Relaxed structures from a DFT study of Ru on Zn's site in MgZn3Se4 (P-43m)

They can include metastable forms and reference structures, such as a clean host or a free molecule. Learned potentials proposed many of the starting structures, and made any amorphous part.

A periodic cell (Mg6RuSe24Zn17, atomic moments summing to 1.7 μB), relaxed in r2SCAN with forces of up to 0.15 eV/Å left:
48
Lattice="-5.7376 -5.7376 5.7376 -5.7376 5.7376 5.7376 -5.7376 0 -11.4751" pbc="T T T"
Se -7.203 -1.433 -9.984
Se -9.972 -1.45 -7.213
Se -7.277 1.565 -7.151
Zn -8.517 -2.855 -5.811
Mg -5.732 0.062 -5.766
Mg -11.484 -5.676 -5.709
Zn -8.702 2.88 -5.664
Se -9.94 -4.176 -4.326
Se -7.162 -1.456 -4.302
Se -10.04 1.415 -4.231
Ru -11.476 -2.861 -2.868
Zn -8.598 -0.07 -2.868
Zn -2.87 -0.013 -2.869
Zn -11.477 2.87 -2.869
Zn -5.768 2.867 -2.889
Se -7.168 -4.261 -1.459
Se -4.256 -1.479 -1.461
Se -12.915 1.418 -1.506
Se -7.23 1.456 -1.487
Se -10.012 4.305 -1.492
Se -9.94 -1.554 -1.404
Mg -11.467 -0.046 -0.008
Mg -5.751 -0.005 -0.017
Zn -8.624 2.872 -0.026
Zn -8.529 -2.903 0.07
Se -10.004 1.457 1.448
Se -10.002 -4.266 1.486
Se -12.983 -1.452 1.477
Se -7.174 -1.459 1.501
Se -4.309 1.474 1.459
Se -7.221 4.258 1.462
Zn -5.709 -2.869 2.886
Zn -8.608 0.001 2.87
Zn -14.338 0.064 2.867
Zn -2.876 0.063 2.87
Zn -11.456 2.868 2.855
Zn -5.756 2.869 2.881
Se -10.044 -1.46 4.238
Se -7.211 -4.266 4.25
Se -7.209 1.457 4.289
Se -4.316 4.281 4.302
Zn -8.686 -2.906 5.665
Mg -5.751 -0.049 5.749
Mg -11.466 -0.004 5.757
Zn -8.59 2.872 5.762
Se -7.279 -1.56 7.146
Se -9.986 1.457 7.225
Zn -8.617 -0.07 8.605

A periodic cell (Mg6RuSe24Zn17, atomic moments summing to 3.4 μB), relaxed in r2SCAN with forces of up to 0.17 eV/Å left:
48
Lattice="-5.7376 -5.7376 5.7376 -5.7376 5.7376 5.7376 -5.7376 0 -11.4751" pbc="T T T"
Se -7.294 1.431 -7.17
Zn -8.573 -2.857 -5.757
Mg -5.726 0.009 -5.751
Zn -8.645 2.882 -5.719
Se -9.923 -4.305 -4.302
Se -7.184 -1.46 -4.275
Se -10.018 1.464 -4.261
Ru -11.478 -2.866 -2.867
Zn -8.568 0.024 -2.882
Zn -2.87 -0.005 -2.868
Zn -11.477 2.867 -2.869
Se -7.191 -4.271 -1.469
Se -4.267 -1.47 -1.471
Se -12.936 1.464 -1.477
Se -7.191 1.484 -1.469
Se -9.999 4.265 -1.474
Se -9.916 -1.432 -1.434
Zn -8.567 -2.878 0.028
Mg -11.469 -0.003 -0.006
Mg -5.739 -0.002 -0.005
Mg -0.015 0.011 0.015
Zn -8.605 2.864 -0.001
Se -9.997 -4.271 1.463
Se -12.928 -1.485 1.458
Se -7.193 -1.459 1.483
Se -1.479 -1.472 1.475
Se -10.001 1.464 1.465
Se -4.284 1.468 1.467
Se -7.211 4.267 1.473
Zn -11.465 -2.876 2.857
Zn -5.749 -2.875 2.878
Zn -14.306 -0.029 2.874
Zn -8.608 -0.004 2.869
Zn -2.909 -0.029 2.864
Zn -11.466 2.863 2.863
Zn -5.747 2.863 2.873
Se -7.216 -4.271 4.273
Se -10.024 -1.458 4.255
Se -4.289 -1.484 4.282
Se -7.213 1.465 4.272
Se -4.296 4.278 4.276
Zn -8.646 -2.877 5.706
Mg -11.478 -0.001 5.746
Mg -5.748 -0.004 5.744
Zn -8.609 2.864 5.737
Se -7.301 -1.432 7.172
Se -10.024 1.485 7.206
Zn -8.648 0.024 8.619

A periodic cell (Mg6RuSe24Zn17, charge +2), relaxed in r2SCAN with forces of up to 0.17 eV/Å left:
48
Lattice="-5.7376 -5.7376 5.7376 -5.7376 5.7376 5.7376 -5.7376 0 -11.4751" pbc="T T T"
Se -7.184 1.528 -7.255
Zn -8.56 -2.765 -5.789
Mg -11.44 0.019 -5.77
Mg -5.681 -0.003 -5.727
Zn -8.658 2.961 -5.685
Se -7.187 -1.454 -4.277
Se -10 1.469 -4.283
Se -10.04 -4.2 -4.212
Se -12.912 -1.523 -4.216
Ru -11.482 -2.859 -2.865
Zn -8.55 0.046 -2.938
Zn -2.869 -0.014 -2.87
Zn -11.477 2.864 -2.867
Zn -14.4 0.045 -2.797
Zn -5.738 2.862 -2.835
Se -7.184 -4.264 -1.468
Se -10.044 -1.521 -1.519
Se -4.26 -1.474 -1.475
Se -7.228 1.457 -1.463
Se -10.015 4.247 -1.465
Se -12.957 1.474 -1.449
Mg -11.517 0.021 0.034
Mg -5.741 -0.019 -0.018
Mg -0.058 -0.001 -0.008
Zn -8.605 2.859 0.019
Zn -8.556 -2.957 0.058
Se -10.02 -4.26 1.49
Se -12.955 -1.453 1.499
Se -7.222 -1.47 1.452
Se -10.001 1.448 1.461
Se -4.292 1.475 1.466
Se -7.216 4.262 1.474
Zn -5.739 -2.877 2.832
Zn -2.903 -0.037 2.763
Zn -8.605 -0.009 2.867
Zn -11.442 2.862 2.864
Zn -5.769 2.865 2.871
Zn -14.312 -0.036 2.971
Se -7.195 -4.261 4.247
Se -4.263 -1.451 4.238
Se -9.993 -1.467 4.282
Se -7.21 1.449 4.274
Se -4.291 4.283 4.282
Zn -8.66 -2.957 5.674
Zn -8.609 2.858 5.715
Mg -11.474 -0.018 5.756
Se -9.985 1.457 7.2
Se -7.2 4.245 7.202

A periodic cell (Mg6RuSe24Zn17, charge +2, atomic moments summing to 1.7 μB), relaxed in r2SCAN with forces of up to 0.16 eV/Å left:
48
Lattice="-5.7376 -5.7376 5.7376 -5.7376 5.7376 5.7376 -5.7376 0 -11.4751" pbc="T T T"
Se -7.207 -1.464 -9.995
Se -7.307 1.575 -7.269
Zn -8.502 -2.784 -5.815
Mg -5.695 0.052 -5.781
Mg -11.519 -5.685 -5.691
Mg -11.472 -0.036 -5.723
Zn -8.715 2.952 -5.662
Se -7.155 -1.434 -4.308
Se -10.033 1.451 -4.268
Se -9.898 -4.168 -4.198
Se -13.015 -1.55 -4.149
Zn -8.521 0.059 -2.957
Ru -11.48 -2.901 -2.878
Zn -2.867 -0.012 -2.868
Zn -11.476 2.876 -2.869
Zn -5.733 2.859 -2.845
Se -9.955 -1.562 -1.585
Se -7.149 -4.251 -1.477
Se -4.255 -1.477 -1.479
Se -12.922 1.454 -1.469
Se -7.22 1.468 -1.469
Se -10.008 4.272 -1.479
Mg -11.486 -0.035 -0.014
Mg -5.745 -0.021 -0.027
Zn -8.61 2.865 0.008
Zn -8.525 -2.962 0.063
Se -9.995 1.425 1.431
Se -10.013 -4.259 1.478
Se -12.944 -1.478 1.471
Se -7.214 -1.466 1.46
Se -4.325 1.485 1.476
Se -7.222 4.258 1.478
Zn -5.743 -2.876 2.844
Zn -2.957 -0.042 2.776
Zn -11.414 2.866 2.827
Zn -8.607 -0.008 2.868
Zn -5.799 2.864 2.907
Zn -14.249 -0.05 2.964
Se -7.2 -4.255 4.263
Se -10.003 -1.465 4.276
Se -4.271 -1.472 4.267
Se -7.22 1.426 4.306
Se -4.329 4.303 4.31
Zn -8.69 -2.958 5.674
Zn -8.604 2.868 5.728
Mg -11.472 -0.019 5.766
Se -9.997 1.473 7.204
Zn -8.704 0.066 8.698

A periodic cell (Mg6RuSe24Zn17, charge +4, atomic moments summing to 1.6 μB), relaxed in r2SCAN with forces of up to 0.12 eV/Å left:
48
Lattice="-5.7376 -5.7376 5.7376 -5.7376 5.7376 5.7376 -5.7376 0 -11.4751" pbc="T T T"
Se -7.147 1.565 -7.301
Zn -8.491 -2.718 -5.86
Mg -5.651 -0.031 -5.69
Zn -8.722 3.015 -5.621
Se -7.188 -1.475 -4.263
Se -10.01 1.455 -4.281
Se -12.926 4.237 -4.274
Se -10.076 -4.16 -4.162
Se -12.913 -1.55 -4.174
Zn -8.475 0.116 -2.983
Ru -11.481 -2.839 -2.863
Zn -2.865 -0.036 -2.868
Zn -11.472 2.861 -2.873
Zn -5.732 2.861 -2.814
Se -10.046 -1.55 -1.556
Se -7.188 -4.236 -1.496
Se -4.256 -1.468 -1.469
Se -12.941 1.463 -1.459
Se -10.025 4.236 -1.464
Se -7.219 1.467 -1.446
Mg -5.73 -0.014 -0.014
Mg -0.088 -0.026 -0.046
Zn -8.601 2.857 0.029
Zn -8.48 -3.01 0.135
Mg -11.526 0.035 0.061
Se -10.021 -4.251 1.504
Se -12.944 -1.467 1.503
Se -7.212 -1.452 1.458
Se -9.984 1.439 1.457
Se -4.288 1.5 1.494
Se -7.22 4.268 1.466
Zn -2.963 -0.107 2.697
Zn -5.742 -2.871 2.811
Zn -8.61 -0.018 2.87
Zn -11.39 2.856 2.858
Zn -5.823 2.856 2.876
Zn -14.25 -0.107 3.039
Se -7.192 -4.246 4.232
Se -4.272 -1.463 4.239
Se -10.007 -1.451 4.279
Se -7.231 1.44 4.28
Se -4.295 4.264 4.264
Zn -8.736 -3.009 5.598
Mg -5.696 0.033 5.678
Zn -8.613 2.859 5.706
Mg -11.488 -0.011 5.752
Se -9.996 1.47 7.183
Zn -8.74 0.117 8.722

A periodic cell (Mg6RuSe24Zn17, charge -2, atomic moments summing to 1.8 μB), relaxed in r2SCAN with forces of up to 0.16 eV/Å left:
48
Lattice="-5.7376 -5.7376 5.7376 -5.7376 5.7376 5.7376 -5.7376 0 -11.4751" pbc="T T T"
Se -7.297 1.414 -7.25
Mg -5.748 0.053 -5.806
Zn -8.601 2.85 -5.785
Mg -11.51 -5.68 -5.686
Zn -8.568 -2.874 -5.7
Se -9.882 -4.355 -4.336
Se -7.173 -1.422 -4.285
Se -9.99 1.489 -4.274
Ru -11.671 -2.963 -3.188
Zn -2.872 -0.008 -2.921
Zn -11.472 2.875 -2.898
Zn -8.63 -0.027 -2.845
Se -10.05 -1.53 -1.569
Se -7.167 -4.262 -1.477
Se -4.271 -1.472 -1.508
Se -12.922 1.514 -1.46
Se -7.182 1.49 -1.516
Se -9.987 4.294 -1.506
Zn -8.621 -2.816 -0.065
Mg -11.432 -0.03 -0.08
Mg -5.72 0.021 -0.033
Zn -8.585 2.882 -0.048
Se -9.999 -4.259 1.417
Se -12.908 -1.485 1.404
Se -7.222 -1.429 1.431
Se -10 1.483 1.409
Se -7.185 4.28 1.415
Se -1.512 -1.48 1.485
Se -4.282 1.409 1.508
Zn -14.267 -0.008 2.827
Zn -11.477 2.862 2.825
Zn -5.707 2.896 2.842
Zn -5.842 -2.875 2.873
Zn -11.402 -2.784 2.854
Zn -8.683 -0.025 2.877
Zn -2.994 -0.104 2.976
Se -7.254 -4.311 4.239
Se -7.222 1.512 4.209
Se -4.366 -1.556 4.35
Se -9.944 -1.515 4.268
Se -4.311 4.293 4.294
Mg -11.392 -0.036 5.659
Mg -5.764 0.062 5.732
Zn -8.609 2.862 5.73
Zn -7.71 -3.585 6.658
Se -7.381 -1.172 7.127
Se -10.077 1.53 7.198
Zn -8.683 0.088 8.662

A periodic cell (Mg6RuSe24Zn17, charge -4), relaxed in r2SCAN with forces of up to 0.13 eV/Å left:
48
Lattice="-5.7376 -5.7376 5.7376 -5.7376 5.7376 5.7376 -5.7376 0 -11.4751" pbc="T T T"
Zn -8.663 -0.013 -8.5
Se -7.223 1.56 -7.354
Mg -5.798 0.095 -5.91
Zn -8.676 2.801 -5.883
Zn -8.534 -2.854 -5.73
Mg -11.637 -5.278 -5.412
Mg -11.117 -0.865 -5.024
Se -7.136 -1.374 -4.299
Se -10.01 1.4 -4.313
Se -9.717 -4.266 -4.236
Ru -11.614 -2.904 -3.48
Zn -2.856 -0.021 -3.02
Zn -11.478 2.828 -2.985
Zn -8.614 0.008 -2.826
Se -10.108 -1.553 -1.706
Se -4.24 -1.466 -1.527
Se -12.88 1.516 -1.463
Se -7.15 1.503 -1.51
Se -9.998 4.278 -1.545
Zn -8.656 -2.788 -0.17
Mg -11.42 -0.082 -0.126
Zn -8.61 2.877 -0.067
Mg -5.685 0.028 -0.025
Se -10.001 -4.272 1.33
Se -12.909 -1.541 1.347
Se -7.269 -1.388 1.374
Se -10.011 1.466 1.391
Se -7.166 4.222 1.396
Se -1.51 -1.453 1.477
Se -4.323 1.453 1.532
Zn -11.394 -2.805 2.779
Zn -5.884 -2.822 2.832
Zn -14.197 -0.046 2.815
Zn -11.473 2.872 2.816
Zn -8.627 0.048 2.92
Zn -5.773 2.864 3
Se -7.303 -4.3 4.112
Se -9.98 -1.5 4.194
Se -4.299 -1.546 4.254
Se -7.155 1.385 4.336
Se -12.844 1.461 4.288
Se -4.493 4.391 4.478
Mg -11.34 -0.049 5.711
Zn -8.548 2.822 5.706
Zn -7.8 -3.458 6.566
Se -7.698 -1.123 7.236
Se -10.105 1.594 7.204
Zn -8.837 0.13 8.836

A periodic cell (Mg6RuSe24Zn17, charge -3, atomic moments summing to 0.8 μB), relaxed in r2SCAN with forces of up to 0.21 eV/Å left:
48
Lattice="-5.7376 -5.7376 5.7376 -5.7376 5.7376 5.7376 -5.7376 0 -11.4751" pbc="T T T"
Zn -8.693 -0.06 -8.456
Se -7.211 1.507 -7.34
Mg -5.775 0.067 -5.872
Zn -8.609 2.818 -5.862
Zn -8.597 -2.856 -5.645
Mg -11.569 -0.039 -5.62
Mg -11.578 -5.489 -5.544
Se -7.158 -1.393 -4.285
Se -10 1.477 -4.287
Se -9.762 -4.398 -4.242
Ru -11.626 -2.989 -3.422
Zn -2.856 -0.037 -3.008
Zn -11.478 2.866 -2.908
Zn -8.658 -0.036 -2.839
Se -10.125 -1.581 -1.686
Se -4.252 -1.469 -1.529
Se -7.167 1.466 -1.53
Se -9.968 4.266 -1.502
Se -12.931 1.547 -1.427
Zn -8.672 -2.806 -0.153
Mg -11.443 -0.072 -0.136
Zn -8.587 2.828 -0.056
Mg -5.706 0.014 -0.029
Se -9.997 -4.283 1.363
Se -12.869 -1.552 1.371
Se -7.269 -1.411 1.393
Se -10.026 1.453 1.396
Se -7.163 4.217 1.39
Se -1.528 -1.476 1.498
Se -4.296 1.409 1.524
Zn -11.374 -2.821 2.827
Zn -14.159 -0.09 2.842
Zn -11.479 2.864 2.816
Zn -5.87 -2.818 2.854
Zn -8.685 -0.012 2.885
Zn -5.686 2.897 2.901
Se -7.267 -4.334 4.128
Se -7.209 1.473 4.246
Se -9.951 -1.522 4.258
Se -12.864 1.466 4.279
Se -4.38 -1.529 4.367
Se -4.402 4.356 4.393
Mg -11.365 -0.04 5.693
Zn -8.598 2.86 5.729
Zn -7.744 -3.554 6.558
Se -10.1 1.579 7.204
Se -7.502 -1.171 7.258
Zn -8.762 0.146 8.746

A periodic cell (Mg6RuSe24Zn17, charge -1, atomic moments summing to 2.5 μB), relaxed in r2SCAN with forces of up to 0.12 eV/Å left:
48
Lattice="-5.7376 -5.7376 5.7376 -5.7376 5.7376 5.7376 -5.7376 0 -11.4751" pbc="T T T"
Zn -8.63 -0.013 -8.569
Se -10.023 -1.487 -7.177
Se -7.276 1.429 -7.167
Mg -5.743 0.018 -5.76
Mg -11.474 -5.72 -5.714
Zn -8.58 -2.888 -5.727
Zn -8.64 2.843 -5.748
Se -9.938 -4.309 -4.309
Se -7.183 -1.458 -4.265
Se -10.02 1.458 -4.254
Ru -11.476 -2.869 -2.871
Zn -2.869 -0.005 -2.869
Zn -11.477 2.861 -2.868
Zn -8.591 0.002 -2.849
Se -7.191 -4.277 -1.471
Se -4.27 -1.472 -1.467
Se -12.936 1.461 -1.482
Se -7.178 1.49 -1.469
Se -9.998 4.271 -1.479
Se -9.936 -1.43 -1.432
Zn -8.578 -2.843 -0.009
Mg -11.458 -0.013 -0.023
Mg -5.742 0 0.002
Zn -8.608 2.867 -0.013
Se -12.932 -1.491 1.44
Se -9.983 -4.269 1.456
Se -7.191 -1.461 1.493
Se -1.48 -1.468 1.479
Se -10.001 1.473 1.466
Se -4.285 1.46 1.471
Se -7.207 4.264 1.468
Zn -11.467 -2.871 2.837
Zn -14.32 -0.013 2.831
Zn -5.747 -2.87 2.899
Zn -8.61 0.002 2.87
Zn -11.477 2.863 2.864
Zn -5.735 2.862 2.873
Se -10.028 -1.461 4.247
Se -7.23 -4.267 4.281
Se -7.214 1.474 4.27
Se -4.296 4.279 4.268
Zn -8.638 -2.843 5.745
Mg -11.474 0.001 5.739
Zn -8.607 2.866 5.749
Mg -5.761 -0.012 5.761
Se -7.282 -1.431 7.168
Se -10.035 1.489 7.209
Zn -8.623 0.001 8.588

A periodic cell (Mg6RuSe24Zn17, charge +1, atomic moments summing to 0.8 μB), relaxed in r2SCAN with forces of up to 0.18 eV/Å left:
48
Lattice="-5.7376 -5.7376 5.7376 -5.7376 5.7376 5.7376 -5.7376 0 -11.4751" pbc="T T T"
Se -7.21 -1.457 -9.993
Se -7.307 1.551 -7.199
Zn -8.511 -2.797 -5.803
Mg -5.71 0.056 -5.779
Mg -11.505 -5.683 -5.695
Mg -11.476 -0.035 -5.71
Zn -8.705 2.941 -5.673
Se -9.903 -4.196 -4.276
Se -7.147 -1.439 -4.306
Se -10.028 1.455 -4.259
Se -12.963 -1.529 -4.168
Ru -11.477 -2.954 -2.876
Zn -8.551 0.011 -2.936
Zn -2.868 -0.007 -2.868
Zn -11.476 2.876 -2.869
Zn -5.734 2.858 -2.86
Zn -14.406 0.016 -2.801
Se -10.002 -1.535 -1.567
Se -7.152 -4.263 -1.476
Se -4.257 -1.476 -1.473
Se -12.925 1.457 -1.478
Se -7.224 1.462 -1.479
Se -10.006 4.282 -1.481
Zn -8.558 -2.921 0.002
Mg -11.481 -0.035 -0.025
Mg -5.751 -0.015 -0.022
Zn -8.613 2.866 -0.003
Se -10 1.433 1.438
Se -9.998 -4.256 1.466
Se -12.945 -1.466 1.476
Se -7.218 -1.475 1.456
Se -4.323 1.472 1.476
Se -7.22 4.259 1.474
Zn -2.922 -0.007 2.821
Zn -11.432 2.868 2.838
Zn -5.742 -2.878 2.859
Zn -14.288 -0.008 2.92
Zn -8.607 -0.011 2.869
Zn -5.779 2.867 2.897
Se -7.215 -4.253 4.273
Se -10 -1.474 4.282
Se -4.271 -1.464 4.265
Se -7.213 1.434 4.298
Se -4.333 4.299 4.306
Zn -8.658 -2.919 5.734
Zn -8.601 2.866 5.737
Mg -11.466 -0.015 5.763
Se -9.993 1.466 7.215

A periodic cell (Mg6RuSe24Zn17, charge +1, atomic moments summing to 2.6 μB), relaxed in r2SCAN with forces of up to 0.19 eV/Å left:
48
Lattice="-5.7376 -5.7376 5.7376 -5.7376 5.7376 5.7376 -5.7376 0 -11.4751" pbc="T T T"
Se -7.202 -1.441 -9.986
Se -9.983 -1.45 -7.222
Se -7.299 1.583 -7.169
Zn -8.495 -2.811 -5.846
Mg -5.707 0.062 -5.764
Zn -8.721 2.924 -5.631
Se -9.917 -4.151 -4.306
Se -7.16 -1.446 -4.312
Se -10.043 1.417 -4.238
Ru -11.48 -2.868 -2.866
Zn -8.567 -0.029 -2.9
Zn -2.869 -0.024 -2.869
Zn -11.476 2.874 -2.868
Zn -5.761 2.863 -2.87
Se -7.157 -4.251 -1.46
Se -4.254 -1.484 -1.464
Se -12.912 1.419 -1.499
Se -7.229 1.455 -1.48
Se -10.012 4.299 -1.491
Se -9.921 -1.574 -1.435
Mg -11.473 -0.045 -0.001
Mg -5.746 -0.012 -0.022
Zn -8.62 2.867 -0.018
Zn -8.505 -2.93 0.098
Se -9.999 1.445 1.442
Se -10.002 -4.262 1.493
Se -12.974 -1.45 1.486
Se -7.177 -1.457 1.497
Se -4.316 1.482 1.46
Se -7.222 4.25 1.466
Zn -2.904 0.032 2.827
Zn -11.437 2.872 2.842
Zn -5.717 -2.875 2.867
Zn -14.309 0.04 2.909
Zn -8.609 -0.006 2.87
Zn -5.775 2.864 2.893
Se -7.211 -4.263 4.244
Se -10.041 -1.458 4.242
Se -7.215 1.443 4.296
Se -4.322 4.287 4.312
Zn -8.71 -2.933 5.634
Mg -5.746 -0.047 5.742
Mg -5.768 -5.676 5.765
Mg -11.472 -0.013 5.763
Zn -8.596 2.866 5.752
Se -7.299 -1.58 7.176
Se -9.986 1.455 7.219
Zn -8.648 -0.032 8.638

A periodic cell (Mg6RuSe24Zn17, charge +3, atomic moments summing to 0.8 μB), relaxed in r2SCAN with forces of up to 0.19 eV/Å left:
48
Lattice="-5.7376 -5.7376 5.7376 -5.7376 5.7376 5.7376 -5.7376 0 -11.4751" pbc="T T T"
Se -7.183 1.547 -7.303
Zn -8.539 -2.756 -5.822
Mg -5.67 -0.017 -5.709
Zn -8.668 2.98 -5.662
Se -7.19 -1.472 -4.272
Se -10 1.464 -4.293
Se -12.92 4.238 -4.287
Se -10.031 -4.178 -4.17
Se -12.929 -1.545 -4.186
Zn -8.516 0.078 -2.965
Ru -11.48 -2.844 -2.863
Zn -2.866 -0.024 -2.873
Zn -11.47 2.862 -2.876
Zn -14.432 0.081 -2.778
Zn -5.734 2.859 -2.824
Se -10.024 -1.545 -1.554
Se -7.188 -4.254 -1.485
Se -4.253 -1.476 -1.478
Se -12.944 1.469 -1.455
Se -7.226 1.459 -1.458
Se -10.026 4.237 -1.457
Mg -11.518 0.023 0.044
Mg -5.731 -0.019 -0.026
Mg -0.062 -0.015 -0.036
Zn -8.6 2.859 0.022
Zn -8.52 -2.987 0.095
Se -7.214 -1.463 1.446
Se -10.023 -4.26 1.497
Se -12.946 -1.459 1.501
Se -9.982 1.434 1.454
Se -4.281 1.479 1.476
Se -7.215 4.259 1.473
Zn -2.92 -0.084 2.727
Zn -5.741 -2.881 2.81
Zn -8.603 -0.028 2.865
Zn -11.409 2.849 2.856
Zn -5.791 2.846 2.872
Zn -14.289 -0.082 3.005
Se -7.187 -4.26 4.234
Se -4.265 -1.464 4.229
Se -9.999 -1.462 4.28
Se -7.223 1.435 4.274
Se -4.283 4.265 4.267
Zn -8.697 -2.991 5.628
Mg -5.691 0.021 5.684
Zn -8.606 2.856 5.706
Mg -11.483 -0.018 5.754
Se -9.985 1.459 7.184

A periodic cell (Mg6RuSe24Zn17, charge +3, atomic moments summing to 2.5 μB), relaxed in r2SCAN with forces of up to 0.17 eV/Å left:
48
Lattice="-5.7376 -5.7376 5.7376 -5.7376 5.7376 5.7376 -5.7376 0 -11.4751" pbc="T T T"
Se -7.266 1.584 -7.298
Zn -8.469 -2.755 -5.839
Mg -5.669 0.035 -5.776
Mg -11.465 -0.027 -5.742
Zn -8.741 2.982 -5.645
Se -7.139 -1.446 -4.306
Se -10.023 1.437 -4.273
Se -12.935 4.252 -4.264
Se -9.941 -4.155 -4.177
Se -13.008 -1.569 -4.16
Zn -8.474 0.081 -2.988
Ru -11.476 -2.865 -2.874
Zn -2.864 -0.023 -2.872
Zn -11.469 2.864 -2.875
Zn -5.732 2.857 -2.842
Se -9.952 -1.574 -1.58
Se -7.145 -4.251 -1.497
Se -4.249 -1.476 -1.48
Se -12.922 1.445 -1.472
Se -7.215 1.465 -1.466
Se -10.009 4.253 -1.484
Mg -11.486 -0.025 -0.001
Mg -5.737 -0.025 -0.03
Mg -0.062 0.036 0.029
Zn -8.602 2.861 0.013
Zn -8.472 -3.007 0.103
Se -9.985 1.422 1.428
Se -10.013 -4.256 1.479
Se -12.941 -1.481 1.468
Se -7.206 -1.462 1.461
Se -4.323 1.481 1.49
Se -7.221 4.261 1.47
Zn -2.978 -0.095 2.728
Zn -5.743 -2.877 2.836
Zn -11.387 2.861 2.828
Zn -8.604 -0.011 2.864
Zn -5.82 2.858 2.896
Zn -14.226 -0.089 3.002
Se -7.197 -4.255 4.252
Se -10.006 -1.461 4.267
Se -4.269 -1.481 4.266
Se -7.223 1.423 4.302
Se -4.335 4.293 4.295
Zn -8.741 -3.007 5.624
Zn -8.608 2.861 5.716
Mg -11.473 -0.022 5.759
Se -9.999 1.472 7.197
Zn -8.735 0.088 8.714

A periodic cell (Mg12RuSe48Zn35, atomic moments summing to 3.4 μB), relaxed in r2SCAN:
96
Lattice="5.7376 11.4751 5.7376 5.7376 5.7376 -11.4751 -5.7376 11.4751 -5.7376" pbc="T T T"
Mg 0.007 17.225 -17.201
Zn -0.004 14.352 -14.345
Se 4.264 12.939 -12.934
Se 1.466 15.756 -12.948
Mg 5.735 11.471 -11.462
Zn 2.86 14.349 -11.482
Mg -0.006 17.223 -11.479
Zn 2.905 20.086 -11.443
Se 4.202 10.031 -10.02
Se 1.453 12.961 -10.017
Se 4.269 15.742 -10.012
Se -1.478 15.753 -10.01
Se 1.472 18.685 -10.013
Se 4.289 21.496 -9.99
Ru 5.743 8.611 -8.597
Zn -2.868 11.477 -8.611
Zn 2.834 11.498 -8.602
Zn 5.733 14.338 -8.61
Zn -0.005 14.357 -8.618
Zn 2.868 17.207 -8.615
Zn 0 20.077 -8.613
Zn 5.736 20.074 -8.605
Zn 8.602 22.945 -8.604
Zn 2.867 22.955 -8.609
Se 4.196 7.188 -7.182
Se 1.456 10.009 -7.206
Se 7.288 10.036 -7.183
Se -1.454 12.947 -7.222
Se 4.272 12.935 -7.209
Se 1.472 15.742 -7.212
Se 7.204 15.742 -7.21
Se 4.269 18.674 -7.211
Se 10.008 18.683 -7.199
Se 1.47 21.48 -7.212
Se 7.191 21.485 -7.213
Se 4.267 24.426 -7.207
Zn -2.84 14.35 -5.756
Zn 8.583 20.081 -5.754
Zn 2.833 8.612 -5.716
Mg -0.004 11.48 -5.735
Mg 5.746 11.467 -5.744
Zn 2.872 14.338 -5.744
Zn 8.607 14.355 -5.735
Mg 0.013 17.218 -5.742
Mg 5.735 17.207 -5.739
Zn 2.873 20.078 -5.747
Mg 5.731 22.953 -5.739
Se 1.453 7.197 -4.253
Se -1.455 9.994 -4.271
Se 4.269 10.004 -4.275
Se -4.195 12.927 -4.285
Se 1.471 12.944 -4.272
Se 7.206 12.948 -4.274
Se 4.266 15.739 -4.27
Se -1.456 15.752 -4.272
Se 10.006 15.757 -4.265
Se 1.473 18.689 -4.269
Se 7.199 18.679 -4.272
Se 4.266 21.48 -4.272
Zn 2.86 5.731 -2.862
Zn -0.006 8.598 -2.861
Zn -2.835 11.46 -2.861
Zn 2.865 11.467 -2.873
Zn 0.004 14.344 -2.872
Zn 5.728 14.334 -2.869
Zn -2.824 17.246 -2.865
Zn 2.864 17.208 -2.873
Zn 8.576 17.191 -2.866
Zn 0.015 20.097 -2.867
Zn 5.73 20.076 -2.871
Se 1.463 4.266 -1.461
Se 4.272 7.203 -1.471
Se 1.47 10 -1.471
Se -1.454 12.946 -1.458
Se 4.264 12.935 -1.469
Se 1.47 15.744 -1.469
Se 7.187 15.727 -1.462
Se -1.441 18.708 -1.456
Se 4.265 18.677 -1.47
Se 1.477 21.495 -1.463
Zn 2.87 8.601 -0.005
Mg 0.013 11.471 0.006
Mg 5.74 11.472 -0.002
Zn 2.868 14.34 -0.004
Zn 8.601 14.34 0.002
Mg 0.013 17.218 0.004
Mg 5.731 17.21 0.004
Zn 2.87 20.081 -0.004
Se 1.474 7.204 1.472
Se 4.272 10.004 1.466
Se 1.476 12.943 1.474
Se 7.202 12.944 1.471
Se 4.263 15.742 1.471
Se 1.473 18.691 1.474
Zn 2.876 11.468 2.872
Zn 5.733 14.345 2.869
